[DFT-r2SCAN] SnZrGe₂Se₈ (Pmm2): mean density of states in a window of roughly ±0.4 eV centred on E_F = 0.389 states/eV per atom
[DFT-PBEsol] Zr₂N₂O (Pnma): density = 6.794 g/cm³, ⟨d_NN⟩ = 2.211 Å, a = 8.473 Å, unit-cell edge length b = 3.108 Å, cell length c = 8.405 Å, minimum Zr–neighbor distance d_min = 2.168 Å